Computed values

r2SCAN+rVV10 gives HNEt2 adsorbed on bare RuAl(110) (coverage 1.00 per nm², intact) (remark: this method missed its lab check) an energy of adsorption, negative when adsorption is favorable of -1.50 eV.
RPBE on rescaled rev-vdW-DF2 geometries gives Rh in place of one Ni atom 4.2 Å below the Al/Ni-terminated NiAl(110) surface (remark: the same calculation in rev-vdW-DF2 missed its lab check on pure metals) an energy to replace one nickel atom with rhodium, using solid rhodium and ferromagnetic solid nickel as reservoirs of -0.67 eV.
HSE06 hybrid DFT gives C on O's site next to a vacancy of O in HfO2 (Pca21) (in its lowest form at each charge) (remark: its two charges lie on unlike sites or axes; not checked against measurements) a (-2/-4) charge transition level above the VBM at -1.5% hydrostatic volume change of 5.658 eV, a (-2/-4) charge transition level above the VBM at +1.5% hydrostatic volume change of 5.552 eV, a thermodynamic transition level ε(-2/-4) relative to the valence band maximum under -2% biaxial strain in the (001) plane of 5.542 eV, a thermodynamic transition level ε(-2/-4) relative to the valence band maximum under +2% biaxial strain in the (001) plane of 5.600 eV, a CTL (-2/-4) referenced to the valence band edge at -1% strain, uniaxial loading along [100] of 5.553 eV and a CTL (-2/-4) referenced to the valence band edge at +1% strain, uniaxial loading along [100] of 5.646 eV.
r2SCAN+rVV10 gives one Ni atom on a free-standing 1H-MoS2 sheet with a MoS3 vacancy complex cut from the top side, three S neighbours of the missing Mo being absent (adsorbed state reached from the upper face, periodic substrate layer of 77 atoms) a highest occupied level relative to vacuum on the atom side of -5.76 eV and an E_LUMO − E_vac (atom side) of -5.36 eV.
HSE06 on r2SCAN geometries predicts that an O atom (bonded to 2 In and 2 Ga; 3.30 Å from the defect) at an O vacancy holding one H (charge +1; as H on metal; the missing O was bonded to 1 In, 1 Ga and 2 Zn; nearest metals Ga at 2.0 Å, Zn at 2.2 Å, Zn at 2.4 Å, In at 3.0 Å and Ga at 3.1 Å) in amorphous InGaZnO4 (remark: such values missed their lab check; a learned potential made the glass; the sign means little, as η is near 1) has a ¹⁷O quadrupolar coupling constant C_Q of 3.24 MHz.
PBE0-D3(BJ)//ωB97X-D3(BJ) predicts that the ligand-exchange pathway from TiBr4 + Zn(C2H5)2 to Ti(C2H5)Br3 + Zn(C2H5)Br in the gas phase (remark: not checked against measurements; part of the path wasn't followed, so the barrier may be higher) has a ΔH‡(298 K) from separated reactants on the singlet surface of -5.7 kJ mol⁻¹.
r2SCAN+rVV10 gives one H2O molecule in a-SiOₓ (x = 1.75, Si40O70 model) (at rest in the deepest energy well of a single cell, centered 2.82 Å from the closest atom of the undisturbed matrix, with a closest contact of 2.11 Å between H and O) (remark: the glass is a bond-switching model) a guest harm. vib. freq. (7th highest, glass fixed) of 160 cm^-1, a guest harm. vib. freq. (8th highest, glass fixed) of 130 cm^-1 and a guest harm. vib. freq. (9th highest, glass fixed) of 80 cm^-1.
DFT (PBEsol) predicts that wurtzite AlN with Ca on 12.5% of the cation sites and compensating vacancies on 4.17% of the N sites (stress-free, one quasi-random Al42Ca6N46 cell, single domain) (remark: the same calculation in r2SCAN+rVV10 missed its lab check) has a piezoelectric charge constant d33 of 10.4 pm/V, a piezoelectric charge constant d31 of -4.4 pm/V, a piezoelectric charge constant d15 of -4.9 pm/V and a thin-film piezoelectric coefficient d33,f along c, substrate-clamped of 6.94 pm/V.
RPBE//rev-vdW-DF2 predicts that bond cleavage in SiH3CH3* to yield CH3* and SiH3* on the Si-terminated TiSi(210) slab (bulk cell with b < c < a) has an energy barrier for the surface reaction from the adsorbed initial state of 1.35 eV and a transition-state energy referenced to the vapour-phase reactant of 0.97 eV.
r2SCAN+rVV10 predicts that the etch step (*O)(*Si)(*SiH)SiH + HCl(g) → (*Si)(*SiH)SiHCl + *OH (HCl breaking the Si-O back bond; O inserted in one of its back bonds) on (2×1) Si(100) with one hydrogen atom chemisorbed on each atom of the surface dimers (in-plane cell area of 1.18 nm²) has a Δμ⊥ per cell (initial surface → TS, outward positive) of -0.25 e Å, a Hirshfeld charge of the reacting Si in the TS of 0.20 e, a Hirshfeld charge of the reacting O in the TS of -0.20 e, a Hirshfeld charge of the reacting Cl in the TS of -0.17 e, a Hirshfeld charge of the reacting H in the TS of 0.13 e and an outward supercell dipole with surface-bound products minus that of the starting surface of -0.13 e Å.
DFT (PBEsol) predicts that layered hexagonal Al0.83Sc0.17N alloyed with Lu (8.33% of the cation sublattice), flat layers imposed (unstressed, disorder represented by a single Al36Sc8Lu4N48 quasirandom cell) (remark: not checked against measurements) has an a-axis lattice constant of 3.415 Å and a lattice constant c of 4.281 Å.
r2SCAN+rVV10 gives the reaction NMe2* + H* → HNMe2 (ligand's removal by adsorbed hydrogen; following HNMe2 → NMe2* + H*) on bare Rh(111) (0.99 nm² cell) (remark: not checked against measurements; r2SCAN+rVV10's magnetism here may be an artefact) a reaction energy to the separated products of 1.54 eV, a surface reaction energy excluding product desorption of -0.05 eV and a desorption energy of the gaseous product of 1.59 eV.